First-principles data

PBEsol on HSE06 geometries gives Cl on C's site next to a vacancy of Si in 4H-SiC (space group P63mc) (4H polytype, charge +2, spin 3/2, on the hexagonal site of Si and the quasi-cubic site of C, about Cs symmetry, nucleus: C with 4 Si at 1.88 to 1.89 Å, 2.9 Å from the atom with the most spin, mean of 3 alike) (remark: a state with opposed spins is lower; the ground state is unsure) an isotropic ¹³C hyperfine coupling a of 4.98 MHz, an axial ¹³C hyperfine coupling b (A∥ = a + 2b) of 1.74 MHz and a net spin on the atom (in its Voronoi cell) of 0.049 electrons. r2SCAN on HSE06 geometries gives C_i in diamond (C) (charge +1, spin 1/2, about D2 symmetry, nucleus: C with 4 C at 1.50 to 1.55 Å, 3.53 Å from the atom with the most spin, mean of 4 alike) (remark: in a test radical the isotropic part was over 25% off the all-electron value) an isotropic ¹³C hyperfine coupling a of 10.7 MHz and an axial ¹³C hyperfine coupling b (A∥ = a + 2b) of 1.24 MHz.